Computed values

DFT-PBEsol gives the band of the Zr-O stretch of O bonded to two Zn and Zr (mixed with the symmetric Zn-O stretch of O bonded to two Zn and Zr; one mode per cell) at the reacting site after the step O-ZrCl3* + H2O → O-ZrCl2(OH)* + HCl (earlier: ZrCl4 binds at O-H and loses Cl as HCl) on amorphous InGaZnO₄ surface with 6.9 OH groups per nm² (supercell cross-section 1.2 nm²) (remark: not checked against measurements; one small patch, and a learned potential made the glass; other bonds also changed, which the equation doesn't show; the product may have lower forms; rough, from few k-points) an IR intensity per cell summed over both in-plane directions of 120 km/mol.
r2SCAN on HSE06 geometries predicts that Al on Si's site next to N on O's site in HfSiO4 (I41/amd) (charge +3, spin 1/2, about C1 symmetry, nucleus: Si with 4 O at 1.62 to 1.64 Å, 3.02 Å from the atom with the most spin) has a Voronoi atomic spin population ρ of 0.001 electrons.
DFT-PBEsol predicts that perovskite BaZrO₃ with 2 substitutional Er_Zr and 1 V_O in 8 formula units (lowest-energy configuration found, zero stress, Pmm2, pseudocubic axes a ≤ b ≤ c) (remark: not checked against measurements; includes local shifts around the defects) has a polar displacement parallel to a averaged over zirconium sites of 0.000 Å, a site-averaged Zr polar displacement δ_b of 0.025 Å and a mean Zr polar displacement along the c axis of 0.000 Å.
rev-vdW-DF2 gives the SiBr₂Cl₂* → SiBr₂Cl* + Cl* elementary reaction on Si-terminated ZrSi₂ ((021) facet, axes c < a < b) (remark: this method missed its lab check; DFT didn't follow the whole path) an energy barrier for the surface reaction from the adsorbed initial state of 0.18 eV and an energy of the activated complex relative to the reactant in the gas phase of -0.27 eV.
DD-RSH-CAM gives a Mo interstitial defect in rhombohedral Bi₂Te₃ (No. 166) (remark: a lower state may be missing; spin-orbit coupling matters here, and is left out; less sure for a partly filled d or f shell; this method missed its lab check) an E(3+/1+) - E_VBM of 0.64 eV and an E_CBM - E(3+/1+) of 0.06 eV.
r2SCAN-D4//ωB97X-D3(BJ) gives the gas-phase abstraction Sc(Me-amd)Cp2 + OH → Sc(CH3NC(CH2)NCH3)Cp2 + H2O (Me-amd: N,N'-dimethylacetamidinate) (remark: the same calculation in ωB97M-V missed its lab check on activation energies) a doublet TS enthalpy relative to isolated reactants (T = 298 K) of -33.0 kJ/mol.
DFT-r2SCAN predicts that Al on Y's site next to Zr on Y's site in cubic Y2O3 (Ia-3) (charge +1, on the Y site with 6 O at 2.28 Å and the Y site with 6 O at 2.25 to 2.33 Å) has an O Bader charge (one atom, 3.1 Å from the defect center) of -1.44 e, an O Bader charge (one atom, 3.6 Å from the defect center) of -1.55 e, an Y Bader charge (one atom, 3.9 Å from the defect center) of 2.22 e, a 2-atom average of the O net atomic charge (Bader) at 4.0 Å from the defect center of -1.45 e, an Y Bader charge (one atom, 4.2 Å from the defect center) of 2.21 e and an Y Bader charge (one atom, 4.6 Å from the defect center) of 2.20 e.
r2SCAN+rVV10 predicts that the reaction N-W(NtBu)2(NMe2)* + N2H4 → N-W(NtBu)2(NHNH2)* + HNMe2 (co-reactant's ligand exchange; following N-H* + W(NtBu)2(NMe2)2 → N-W(NtBu)2(NMe2)* + HNMe2; the grafted W is bonded to one NH of the surface) on β-Si₃N₄(0001) slab with 6.0 NH₂ and 6.0 NH surface sites per nm² (slab area 1.50 nm² per cell) (remark: this method missed its lab check on barriers) has an E_act (adsorbed reactants → TS) of 0.98 eV, a barrier height measured from the separated reactants of 0.47 eV and a transition-state energy relative to the adsorbed products of 0.87 eV.
DFT-HSE06 gives Pca21-phase ZrO₂ doped with 3.12% Y and 3.12% Gd (cation-site basis) and containing 1.56% compensating O vacancies (O-site basis) (no applied stress, random alloy modelled by one Zr₃₀YGdO₆₃ SQS, single-domain, axis convention: 1 the longest axis, 3 parallel to P on the fluorite-referenced branch) (remark: not checked against measurements) a stiffness matrix element C44 of 83 GPa, a stiffness matrix element C55 of 70 GPa and a stiffness matrix element C66 of 107 GPa.
DFT-r2SCAN predicts that Pt₂Si (No. 139) (under [001] uniaxial tensile stress) (remark: not checked against measurements; in r2SCAN an instability sets in before the peak) has a critical engineering strain ε_c at peak tensile stress of 40 %.
DFT-HSE06 predicts that Sb at the N position in AlN (charge +2, spin 1, about Cs symmetry, nucleus: Al with 4 N at 1.87 to 2.04 Å, 1 Sb at 2.56 Å and 3 Al at 2.57 to 2.58 Å, 2.56 Å from the atom with the most spin) has a ²⁷Al C_Q of 11.1 MHz, an asymmetry parameter η of 0.17, a Voronoi atomic spin population ρ of 0.062 electrons, a s-projected spin magnetization within the atom's PAW sphere of -0.004 electrons, a l = 1 component of the spin population in the atom's PAW sphere of 0.007 electrons and a d contribution to the site's PAW-sphere spin magnetisation of 0.015 electrons.
DFT (LDA) predicts that Pca2₁ HfO₂ with 6.25% Mg on cation sites, compensated by vacancies on 3.12% of O sites (in-plane lattice fixed to the polar phase's (001) plane at -2% biaxial strain, most stable orientation of this phase, one Hf₃₀Mg₂O₆₂ special quasirandom structure) (remark: not checked against measurements) has a relative energy with respect to the ferroelectric Pca2_1 film of -25.9 meV per formula unit.